Au6InAl2 (C2/c) by r2SCAN+rVV10 => net magnetic moment μ 0.00 μB per atom
Ti5Fe4Cu (P4/mmm) by r2SCAN meta-GGA => ρ 6.56 g/cc, energy above the lowest-energy combination of other phases 24 meV per atom, E_coh 4.78 eV per atom, Fermi-level density of states 0.58 per eV per atom